First-principles data

HSE run on Cu2AgSbTe4 (C2/m, monoclinic) finished: volume = 25.6 Å^3/atom